Calculated properties

| Crystal | Space group | Case | Functional | Remark | Maximum zone-center phonon frequency (no LO-TO splitting) [cm⁻¹] |
|---|---|---|---|---|---|
| YRh2B2C | I4/mmm | at 5 GPa | DFT-PBEsol | without LO-TO splitting | 1322 |
| Fe5Ni6Ge | Immm | - | PET-OMat-S (machine-learned potential) | without LO-TO splitting | 279 |
| ScHfBi | I4/mmm | - | PET-OMAD-S (machine-learned potential) | without LO-TO splitting | 208 |
| Au2SiS2Se | Imm2 | - | PET-OMAD-S (machine-learned potential) | without LO-TO splitting | 506 |